Compound	Case	Method	Remark	low end of the range for log10 of the rate of uptake on Cl-capped SiGe normalised to that on SiO2 at 400 °C	low end of the range for log10 of the rate of uptake on Cl-capped SiGe normalised to that on SiO2 at 500 °C	low end of the range for log10 of the rate of uptake on Cl-capped SiGe normalised to that on SiO2 at 600 °C	log10 uptake rate ratio (Cl-terminated SiGe over SiO2, 400 °C, upper bound)	log10 uptake rate ratio (Cl-terminated SiGe over SiO2, 500 °C, upper bound)	log10 uptake rate ratio (Cl-terminated SiGe over SiO2, 600 °C, upper bound)
Si0.5Ge0.5(100)-(2×1), with one Cl on each dimer atom versus amorphous SiO2 with 4.1 OH per nm²	initial uptake of methylsilane with no inhibitor, precursor pressure at the surface 10 Pa	transition-state theory on r2SCAN+rVV10 (no better than guessing on published processes)	this method missed its lab check on sticking probabilities; first steps on ideal surfaces, not a film's selectivity; one patch of a glass that a learned potential made; the limits are for a further step that takes 1 s or no time; the slab has a lower form; this approach missed its lab check on selectivity	-8.9	-9.4	-9.8	-0.5	-0.3	-0.2